We ran DFT-PBEsol on Hf2ZrNbO8 (Pmm2, no. 25) (uniaxial [100] strain of -1%) and found that its a is 3.520 angstrom, its cell parameter along the b axis is 3.576 angstrom, its lattice constant c is 10.20 angstrom, its ρ is 8.650 g/cm3, its ⟨dNN⟩ is 2.053 angstrom and its d_min(Zr–first shell) is 2.062 angstrom.